Simulation summary

C-site Nb (NbC) in zinc-blende SiC (charge state +3, Nb relaxed off-center, resembling an interstitial–vacancy pair) was studied in HSE06 (partly with r2SCAN force constants) + T-matrix (remark: not checked against measurements; the defect's scattering is probably a little low; a charged defect's resonance can depend on the cell's size), where its frequency of the lowest phonon-scattering resonance, sharp or broad, determined from scattering phase shifts equals 4.7 THz.